Computed values

Formula	Space group	Theory	Electronic density of states near the Fermi level (within about 0.2 eV) [states/eV per atom]
Sr2GaVO6	P4/mmm	r2SCAN	0.090